Computed values

kesterite-type ZnCu₂GeTe₄, S_Te center, 1 in 16
functional: hybrid DFT (HSE06)
remark: doubtful
calculated largest spacing between adjacent energy levels near the Fermi level: 0.598 eV

hexagonal intermetallic WRh₃ (P6₃/mmc, hexagonal), Fe_Rh center, 1 in 18
functional: DFT (PBEsol)
average DOS within approximately ±0.4 eV of the Fermi level: 0.688 states/eV per atom
spin polarization near EF: 1.99 %
total magnetization of the cell: 1.097 Bohr magnetons
largest local magnetic moment (spin contribution): 1.183 Bohr magnetons

IrCoCu2Al6 (P3m1), Pt substituting for Ir, 1 in 4
functional: vdW-DF
remark: doubtful: it includes the strain energy of another functional's geometry
substitutional energy: -0.08 eV

tetragonal intermetallic BaMgPt₂Zn (I-4m2, tetragonal)
functional: r2SCAN+SOC
average DOS within approximately ±0.4 eV of the Fermi level: 0.349 states/eV per atom